Calculated properties

BaCaS4 [P2/c] | MACE-MPA-0 (machine-learned potential) | elastic Debye temperature: 216.5 K
BaSrWMoO8 [I-4] | PET-OMat-S (machine-learned potential) | elastic Debye temperature: 284.3 K
SnGe2S6 [C2/c] | DFT (PBEsol) | elastic Debye temperature: 213.6 K
Ca4SOF4 [C2/m] | DFT (PBEsol) | elastic Debye temperature: 480.8 K
HfTi2PtAu2Al3 [Amm2] | DFT (PBEsol) | elastic Debye temperature: 325.9 K
Sr2BiI [R-3m] | DFT (r2SCAN) | elastic Debye temperature: 155.6 K
Sc2HfCu [P4/mmm] | BEEF-vdW | elastic Debye temperature: 295.9 K
CsScS2 [R-3m] | DFT (PBEsol) | elastic Debye temperature: 315.6 K
K2ZnSiS4 [I-4] | DFT (PBEsol) | elastic Debye temperature: 266.9 K
WMoSi2 [P21/m] | DFT (PBEsol) | elastic Debye temperature: 505.9 K
SrV2PdO8 [P-3] | DFT (PBEsol) | elastic Debye temperature: 356.9 K
In3GaAlSb5 [Cm] | DFT (PBEsol) | elastic Debye temperature: 218.5 K